Cs₂RbMg₂Cl₇ (I4/mmm) by r²SCAN+rVV10 => formation energy from the elements -2.33 eV atom⁻¹
Ti₂CO (P4/mmm) by r2SCAN => formation energy from the elements -1.87 eV atom⁻¹
SrBi₂O₆ (P3̄1m) by an optimally tuned hybrid (PBE-based, with a spin-orbit correction) => computed energy difference ΔEg between the smallest direct and fundamental band gaps using the optimally tuned (OT) hybrid 0.15 eV
CaTe₂O₅ (P4₂/nbc), (102) surface plane by r2SCAN => surface energy per unit area 0.59 J/m²
Ti13O15 (Pm-3n) by r2SCAN => net magnetic moment μ 0.00 μ_B/atom
Ba₂EuZn₂ (I4/mmm) by r2SCAN => net magnetic moment μ 0.00 μ_B/atom
Sr₅Bi₂Te₂ (R3) by r²SCAN+rVV10 => modulus of rigidity 18 GPa, tensile modulus 45 GPa
Co3NiPt5 (C2) by r2SCAN => highest magnetic moment on any atom 2.20 μ_B, magnetisation μ0M 0.83 T, magnitude of the spin polarisation of the Fermi-level density of states 54 %, lowest energy among non-FM spin configurations, referenced to FM 58 meV per magnetic atom
CuScI4 (C2/m) by r²SCAN+D4 => formation energy from the elements -0.99 eV atom⁻¹
ScZrBi2 (P-3m1), (10-10) surface by RPBE => Ead of H using RPBE -0.46 eV, adsorption energy of NH calculated with the RPBE functional -0.81 eV, ΔE(*H) − ΔE(*NH) (GGA-RPBE) 0.35 eV
Zr₂CuAs (P2₁/m) by r2SCAN => formation energy from the elements -0.81 eV atom⁻¹
Hf₂Ta₄C₅ (C2/m) by r2SCAN => formation energy from the elements -0.87 eV atom⁻¹
Ti₄Nb₂CdB₁₀O₂ (P6̄m2) by r2SCAN => theoretical density 5.56 g/cm³, ΔE vs. competing phases 66 meV/atom, cohesive energy per atom 6.52 eV atom⁻¹, total density of states (TDOS) at EF 0.23 per eV per atom
PbTe (Cmcm), interstitial hydrogen by the study of a defect (r²SCAN+rVV10, against HSE06's band edges) => E_f(defect) at EF = (EV + EC)/2 for the most favorable chemical potentials 1.51 eV
NiGa₂O₄ (P2₁/m) by r²SCAN+U => modulus of rigidity 88 GPa, tensile modulus 228 GPa
BaSrSF2 (P3m1) by r2SCAN => theoretical density 4.29 g/cm³, ΔE vs. competing phases 47 meV/atom, cohesive energy per atom 5.16 eV atom⁻¹